{"formula": "CuIr2Sr2Si3 (010)", "sg": "No. 38", "case": "4.2 Å thin film", "xc": "PET-OMat-S (machine-learned potential)", "surface energy [J/m2]": 1.1}
{"formula": "MoNb2Zr (110)", "sg": "No. 123", "case": "9.1 Å thin film", "xc": "HSE06 hybrid DFT", "remark": "doubtful: it includes the strain energy of another functional's geometry", "surface energy [J/m2]": 2.0}
{"formula": "Ga5P4Sb", "sg": "Cm", "case": "(010) surface, 7.9 Å film", "xc": "r²SCAN+SOC", "remark": "doubtful: it includes the strain energy of another functional's geometry", "surface energy [J/m2]": 0.8}
{"formula": "SrIrNiZn", "sg": "R3m", "case": "(11-20) surface, 8.4 Å film", "xc": "HSEsol", "remark": "doubtful: it includes the strain energy of another functional's geometry", "surface energy [J/m2]": 1.4}
{"formula": "SnAlBaH (11-20)", "sg": "No. 156", "case": "4.6 Å thin film", "xc": "vdW-DF-cx", "remark": "doubtful: it includes the strain energy of another functional's geometry", "surface energy [J/m2]": 0.9}
{"formula": "RhKTe2 (10-10)", "sg": "No. 164", "case": "17.7 Å thin film", "xc": "HSE03+SOC", "remark": "doubtful: it includes the strain energy of another functional's geometry", "surface energy [J/m2]": 0.4}
{"formula": "CuRh3Fe2 (10-10)", "sg": "No. 164", "case": "7.2 Å thin film", "xc": "MACE-MPA-0 (machine-learned potential)", "surface energy [J/m2]": 2.0}
{"formula": "V3C2", "sg": "Cmcm", "case": "(010) surface, 4.6 Å film", "xc": "PET-OMat-S (machine-learned potential)", "surface energy [J/m2]": 3.4}
{"formula": "CsBr3 (001)", "sg": "No. 62", "case": "14.3 Å thin film", "xc": "r²SCAN+SOC", "remark": "doubtful: it includes the strain energy of another functional's geometry", "surface energy [J/m2]": 0.1}
{"formula": "In2Mg2Sr2Ba (11-20)", "sg": "No. 166", "case": "10.4 Å thin film", "xc": "AM05", "remark": "doubtful: it includes the strain energy of another functional's geometry", "surface energy [J/m2]": 0.7}
{"formula": "AuPd2Ba (11-20)", "sg": "No. 166", "case": "11.6 Å thin film", "xc": "r2SCAN meta-GGA", "surface energy [J/m2]": 0.9}
{"formula": "Ga2Ta4N (010)", "sg": "No. 55", "case": "14.7 Å thin film", "xc": "DFT (PBEsol)", "surface energy [J/m2]": 2.9}
{"formula": "Rh2RuZr3 (10-10)", "sg": "No. 164", "case": "11.9 Å thin film", "xc": "rMS-RPBEl", "remark": "doubtful: it includes the strain energy of another functional's geometry", "surface energy [J/m2]": 1.8}
{"formula": "CoMn2 (001)", "sg": "No. 141", "case": "20.8 Å thin film", "xc": "MACE-MPA-0 (machine-learned potential)", "remark": "not the ground state", "surface energy [J/m2]": 2.3}
{"formula": "HgZnSSe", "sg": "P2221", "case": "(110) surface, 8.1 Å film", "xc": "r2SCAN meta-GGA", "surface energy [J/m2]": 0.3}
{"formula": "ZrCoCu2", "sg": "I4/mmm", "case": "(100) surface, 5.4 Å film", "xc": "DFT-LDA", "remark": "doubtful: it includes the strain energy of another functional's geometry", "surface energy [J/m2]": 2.9}
{"formula": "In3Ag2Au5 (001)", "sg": "No. 15", "case": "5.2 Å thin film", "xc": "HISS", "remark": "doubtful: it includes the strain energy of another functional's geometry", "surface energy [J/m2]": 0.7}
{"formula": "Sn2Au3Mg8 (010)", "sg": "No. 65", "case": "13.7 Å thin film", "xc": "HSE06 hybrid DFT", "remark": "doubtful: it includes the strain energy of another functional's geometry", "surface energy [J/m2]": 0.8}
{"formula": "TaRb2F2Br4 (110)", "sg": "No. 12", "case": "17.8 Å thin film", "xc": "HSE03+SOC", "remark": "doubtful: it includes the strain energy of another functional's geometry", "surface energy [J/m2]": 0.0}
{"formula": "thortveitite-type Mn2As2O7 (110)", "case": "15.7 Å thin film", "xc": "PBEsol+SOC", "remark": "not the ground state; doubtful: it includes the strain energy of another functional's geometry", "surface energy [J/m2]": 0.4}
{"formula": "FeSc4Te (001)", "sg": "No. 15", "case": "10.1 Å thin film", "xc": "r2SCAN meta-GGA", "surface energy [J/m2]": 1.4}
{"formula": "InFe2Nb (110)", "sg": "No. 225", "case": "8.6 Å thin film", "xc": "r2SCAN meta-GGA", "remark": "doubtful: the reference from which the result counts may be unsound", "surface energy [J/m2]": 1.3}
{"formula": "Hf2AsP", "sg": "R3m", "case": "(11-20) surface, 7.3 Å film", "xc": "PET-OMAD-S (machine-learned potential)", "surface energy [J/m2]": 1.8}
{"formula": "Bi2Ba5O2 (010)", "sg": "No. 12", "case": "8.3 Å thin film", "xc": "MACE-MPA-0+D3(BJ) (machine-learned potential)", "surface energy [J/m2]": 0.5}